DFT (PBEsol) predicts that a neutral calcium-on-platinum antisite defect (4-fold site) in Ca-Pt-Cu-Al compound Ca2Pt3CuAl4 (P-4m2) (30-atom cell, from the pure elements) (remark: doubtful: it relaxed to a cell whose proportions differ from the given one's by over 8%) has an E_f of 3.4 eV. hybrid DFT (HSE06) predicts that a neutral oxygen vacancy in Ag2PO4 (I4/mmm) (28-atom cell, from the pure elements) (remark: doubtful: it includes the strain energy of another functional's geometry) has an E_f of 0.9 eV. DFT (LDA) predicts that a neutral gallium-on-selenium antisite defect in a sheet of gallium selenide (GaSe) (36-atom cell, Ga-rich) (remark: doubtful: it includes the strain energy of another functional's geometry) has an E_f of 1.9 eV. DFT (PBEsol) gives a neutral oxygen vacancy (site 2 of 3) in lanthanum indium oxide (La3InO3) (C2/m) (28-atom cell, from the pure elements) (remark: doubtful: it relaxed to a cell whose proportions differ from the given one's by over 8%) an E_f of 5.9 eV. DFT (PBEsol) predicts that a neutral antimony vacancy (site 1 of 4) in Ga3Al4P3Sb4 (Cm) (42-atom cell, from the pure elements) (remark: doubtful) has an E_f of 2.7 eV. SevenNet-0 (machine-learned potential) predicts that a neutral Hf vacancy (site 2 of 2) in Hf4Zr3N7 (C2/m) (42-atom cell, from the pure elements) has an E_f of 3.0 eV. r2SCAN+D4 predicts that a neutral phosphorus-on-arsenic antisite defect (site 2 of 3) in GaAl4P2As3 (R3m) (70-atom cell, from the pure elements) has an E_f of -0.3 eV. DFT (r2SCAN) gives a neutral rubidium vacancy in rubidium iridium fluoride (Rb2IrF6) (Fm-3m) (36-atom cell, from the pure elements) (remark: doubtful: the run may have ended in a false, metastable or unconverged electronic or spin state) an E_f of 5.0 eV. r2SCAN+D3(BJ)-ATM gives a neutral sulfur vacancy (site 4 of 4) in a sheet of ScPS4 (36-atom cell, from the pure elements) an E_f of 1.7 eV. DFT (PBEsol) predicts that a neutral oxygen vacancy (3-fold site) in cesium uranium oxide (Cs2U2O7) (C2/m) (33-atom cell, from the pure elements) has an E_f of 5.1 eV. DFT (LDA) predicts that a neutral oxygen vacancy in silver palladium oxide (Ag2PdO2) (C2/m) (35-atom cell, from the pure elements) (remark: doubtful: it includes the strain energy of another functional's geometry) has an E_f of 2.3 eV. DFT (r2SCAN) gives a neutral interstitial hydrogen atom in rhodium germanide (Rh3Ge2) (P-3m1) (30-atom cell, Ge-rich) (remark: doubtful) an E_f of 0.5 eV. DFT (r2SCAN) predicts that a neutral native nitrogen interstitial in magnesium hafnium nitride (MgHf4N5) (I4/m) (30-atom cell, from the pure elements) (remark: doubtful) has an E_f of 3.5 eV. PET-OMAD-S (machine-learned potential) predicts that a neutral Rh-on-Mo antisite (site 1 of 2) in Mo2IrRh (Pmm2) (32-atom cell, from the pure elements) has an E_f of 0.0 eV. MACE-MPA-0 (machine-learned potential) predicts that a neutral P vacancy (site 2 of 4) in Al6P4AsSb (Pm) (48-atom cell, from the pure elements) has an E_f of 3.5 eV. MACE-MPA-0 (machine-learned potential) gives a neutral Al interstitial in InGa5AlSb7 (Cm) (28-atom cell, from the pure elements) an E_f of 1.5 eV.